Simulation summary

Sr2RhSn8 in P4/mmm | DFT (r2SCAN) | Im ε$_{inter}$ at ħω = 3 eV 11 | Im ε$_{inter}$ at ħω = 5 eV 5.3
orthorhombic Al$_2$Mn in Pnma, no. 62 | DFT (r2SCAN) | first-neighbor distance r(Mn–Al) 2.60 Å
monoclinic Na$_6$HF$_5$ in C2/m, no. 12 | DFT (r2SCAN) | mean atoms-in-molecules (AIM) basin volume for Na 8.1 Å^3 | mean atoms-in-molecules (AIM) basin volume for H 15.7 Å^3 | mean atoms-in-molecules (AIM) basin volume for F 16.8 Å^3
tetragonal Ga$_3$AgCu$_4$Y$_2$ in P-4m2, no. 115 | DFT (r2SCAN) | ΔE$_f$ -0.4 eV per atom
orthorhombic TaAlCl$_8$ in Cmcm, no. 63 | r2SCAN+rVV10 | first-neighbor distance r(Al–Cl) 2.09 Å | first-neighbor distance r(Ta–Cl) 2.24 Å
monoclinic Rh$_2$Zr$_2$Hf$_3$ in C2/m, no. 12 | DFT (r2SCAN) | mean atomic volume 20 Å³/atom
Sr2Co(SeO3)2Cl2 in P21/c | r2SCAN+U | bandgap pressure coefficient α$_P$ -3.5 meV/GPa | calculated change in band gap per unit volumetric strain 0.20 eV | calculated volume deformation potential of the minimum direct band gap 0.00 eV | d ln μ/d ln V of the magnetic moment μ -0.01 | B 58.2 GPa
C11H11NO2 in P21/m | r2SCAN+rVV10 shifted to the HSE06 gap | refractive index n (λ → ∞) 1.76 | high-frequency dielectric constant 3.10 | n at 589 nm 1.81 | long-wavelength Δn 0.421 | double refraction for 589 nm light 0.496 | V-number 20
orthorhombic InF$_3$ in Cmcm, no. 63 | DFT (r2SCAN) | ΔE$_f$ -2.8 eV per atom [experiment: InF3 (R-3c): formation enthalpy = -1189.9 kJ/mol (298 K)]
cubic TaAg$_3$S$_4$ in P-43m, no. 215 | r2SCAN+rVV10 | splitting of the top two valence bands 0.00 eV
orthorhombic Au$_6$AgMn in Amm2, no. 38 | DFT (r2SCAN) | distance between nearest gold atoms 2.85 Å | first-neighbor distance r(Ag–Au) 2.88 Å | first-neighbor distance r(Mn–Au) 2.88 Å
rhombohedral HgPb$_3$Tl$_2$Cl$_8$ in R3m, no. 160 | r2SCAN+rVV10 | mean atomic volume 36 Å³/atom